Relaxed structures from a DFT study of the aqueous cleavage of the Si-O bond of Si(CH3)2-O in the ring Si(CH3)2O(SiH2O)2 (a cluster model of a low-k organosilicate) by HF2⁻; 3 further explicit waters

They can include metastable forms and fragments. Learned potentials proposed many of the starting structures.

The reactants' complex (2 C, 2 F, 17 H, 6 O and 3 Si atoms, charge -1, singlet), relaxed in B3LYP-D4 in a continuum of water:
30
pbc="F F F"
C 0.783 2.012 -1.574
Si 1.282 0.501 -0.641
C 1.813 0.817 1.099
O 2.499 -0.292 -1.454
Si 2.692 -1.824 -2.012
O 1.324 -2.659 -1.61
Si -0.077 -2.213 -0.857
O 0.001 -0.579 -0.644
F -2.36 2.676 0.898
F -1.445 1.893 2.838
O -2.599 0.635 -0.829
O -1.081 -0.738 2.814
O -3.074 -1.491 0.99
H -0.046 2.524 -1.06
H 0.458 1.756 -2.594
H 1.63 2.715 -1.642
H 2.041 -0.131 1.615
H 2.714 1.451 1.122
H 1.015 1.331 1.657
H 3.855 -2.456 -1.36
H 2.84 -1.809 -3.481
H -1.227 -2.531 -1.723
H -0.154 -2.903 0.443
H -1.903 2.292 1.861
H -1.686 0.296 -0.886
H -2.53 1.408 -0.221
H -0.198 -0.898 2.449
H -1.175 0.246 2.828
H -2.368 -1.27 1.638
H -3.025 -0.759 0.338

The products' complex (2 C, 2 F, 17 H, 6 O and 3 Si atoms, charge -1, singlet), relaxed in B3LYP-D4 in a continuum of water:
30
pbc="F F F"
C -2.364 0.81 -2.305
Si -2.288 -0.59 -1.105
C -1.316 -2.062 -1.63
O -1.76 -0.073 0.374
Si -1.508 1.309 1.238
O -0.086 1.98 0.805
Si 1.112 2.138 -0.316
O 1.272 0.81 -1.246
F -3.823 -1.087 -0.844
F 2.251 -1.261 -0.226
O 3.912 -0.172 1.453
O 0.37 -1.769 1.522
O 1.738 -0.016 3.253
H -2.809 0.475 -3.256
H -2.973 1.64 -1.911
H -1.352 1.19 -2.515
H -1.714 -2.465 -2.575
H -0.262 -1.786 -1.787
H -1.357 -2.856 -0.867
H -2.601 2.264 0.96
H -1.449 0.938 2.662
H 0.754 3.253 -1.22
H 2.347 2.434 0.444
H 1.667 -0.038 -0.846
H 4.561 -0.839 1.72
H 3.327 -0.629 0.784
H -0.432 -1.36 1.153
H 1.066 -1.62 0.826
H 2.562 -0.003 2.718
H 1.155 -0.615 2.735

An intermediate (2 C, 2 F, 17 H, 6 O and 3 Si atoms, charge -1, singlet), relaxed in B3LYP-D4 in a continuum of water:
30
pbc="F F F"
C 0.698 0.391 2.517
Si -0.348 -0.241 1.094
C -2.222 -0.224 1.054
O -0.245 -1.948 1.625
Si 0.821 -3.146 1.467
O 1.831 -2.783 0.194
Si 1.779 -1.455 -0.781
O 0.467 -0.559 -0.381
F -0.442 1.561 0.421
F 1.122 1.627 -3.551
O -2.177 2.349 -1.394
O 1.691 2.574 -0.901
O -0.751 0.42 -2.65
H 0.827 1.482 2.535
H 1.697 -0.076 2.475
H 0.245 0.072 3.47
H -2.652 -1.062 1.621
H -2.629 0.721 1.445
H -2.561 -0.313 0.008
H 1.674 -3.312 2.67
H 0.145 -4.431 1.166
H 3.024 -0.683 -0.584
H 1.641 -1.873 -2.192
H 0.306 1.103 -3.191
H -3.076 2.102 -1.132
H -1.605 2.106 -0.622
H 0.929 2.178 -0.421
H 1.573 2.285 -1.824
H -1.384 1.11 -2.319
H -0.378 0.028 -1.823
